Computed values

compound & system & method & remark & transition-state energy relative to the gas-phase reactant [eV] \\
\hline
the reaction Mo(PhEt)2* → Mo(cyclo[C(CHCH3)CHCHCHCHCH])(PhEt)* + H* on Mo(110) precovered with 4.6 NH per nm² & 1.75 nm² cell, PhEt: ethylbenzene & optB88-vdW//rev-vdW-DF2 & the same calculation in rev-vdW-DF2 missed its lab check on clean surfaces' barriers; any barrier to entering the layer is left out & -0.87 \\
the reaction chd* → cyclo[CH2CHCHCHCHCH]* + H* on Ir(111) precovered with 11.6 F per nm² & 1.03 nm² cell, chd: 1,3-cyclohexadiene & RPBE//rev-vdW-DF2 & any barrier to entering the layer is left out & -0.07 \\
reaction Ru(PhEt)(chd)* → Ru(chd)* + PhEt* on Ru(0001) precovered with 5.0 O per nm² & 1.59 nm² cell, PhEt: ethylbenzene, chd: 1,3-cyclohexadiene & optB88-vdW//rev-vdW-DF2 & the same calculation in rev-vdW-DF2 missed its lab check on clean surfaces' barriers; any barrier to entering the layer is left out; DFT didn't follow the whole path; the saddle is mainly another motion than the bond's breaking & -0.69 \\
the reaction Co(iPr-amd)2* → Co(CH3CH(CH3)NC(CH2)NCH(CH3)CH3)(iPr-amd)* + H* on Si-terminated CoSi2(111) precovered with 5.4 Cl per nm² & 1.49 nm² cell, iPr-amd: N,N'-diisopropylacetamidinate & rev-vdW-DF2 & this method missed its lab check on clean surfaces' barriers & -0.73 \\
elementary step CH$_{3}$CH(CH$_{3}$)CH$_{3}$* → CH$_{3}$CH(CH$_{2}$)CH$_{3}$* + H* at the Al/Ni-terminated (110) surface of NiAl & - & RPBE//rev-vdW-DF2 & - & 1.84 \\
the reaction TaCl3* → TaCl2* + Cl* on Si-terminated TaSi2(10-12) & - & rev-vdW-DF2 & this method missed its lab check; the saddle is mainly another motion than the bond's breaking & -3.88 \\
the reaction SiCl3I* → SiCl3* + I* on Si-terminated Mo3Si(110) & - & r²SCAN+rVV10//rev-vdW-DF2 & the same calculation in rev-vdW-DF2 missed its lab check; DFT didn't follow the whole path & -0.55 \\
elementary step SiCl$_{3}$I* → SiCl$_{3}$* + I* on the Si-terminated (210) surface of HfSi (cell with b < c < a) & - & RPBE//rev-vdW-DF2 & the barrier may be too low, as DFT didn't follow the whole path; it probably has a faster way to split & -0.64 \\